Computed values

Formula, Case, Theory, Remark, Result
hydrogenated amorphous silicon carbonitride (SiCN:H) with 39% H (modelled as Si36N22C28H54), "reaction Si-CH3 + CH3OH → Si-OCH3 + CH4 of one molecule with one Si-CH3 bond, at one 1.87 Å bond picked as typical, with the attacked Si bonded to 1 H and 3 C, and the leaving C to 3 H and 1 Si at angles of 105°, 113° and 114° to the bond", rev-vdW-DF2 on r²SCAN+rVV10 geometries, not checked against measurements; the glass is a bond-switching model, initial-state energy (molecule next to the bond) referenced to the free gas and the bare glass -0.63 eV
substitutional defect Sc_Mo in an unsupported 2H-MoTe2 sheet one monolayer thick, -, HSE06, such values missed their lab check, (+1/0) charge transition level above the VBM -0.14 eV; (+1/0) charge transition level below the CBM 1.70 eV; position of the +1/0 defect transition level relative to E_vac -5.35 eV; (0/-1) charge transition level above the VBM 0.76 eV; (0/-1) charge transition level below the CBM 0.81 eV; position of the 0/-1 defect transition level relative to E_vac -4.46 eV
W(110) with 1/4 ML of substitutional Ti in the topmost layer, -, r²SCAN+rVV10, the added element's arrangement is assumed, d-band centre of top-layer Ti with respect to EF 1.31 eV; d-band centre of top-layer W with respect to EF 0.13 eV
a-Zr2Al2O7, "one He atom, energetically preferred site in one glass model, centered 2.18 Å from the nearest atom of the unperturbed network, closest approach He–O at 2.32 Å, guest at rest", r²SCAN+rVV10, a learned potential made the glass, largest harmonic wavenumber of the guest species with the host immobilized 530 cm⁻¹; rigid-host harmonic frequency ω of guest mode 2 (in descending order of frequency) 360 cm⁻¹; harmonic wavenumber ν̃ of the 3rd highest guest mode in a rigid glass matrix 160 cm⁻¹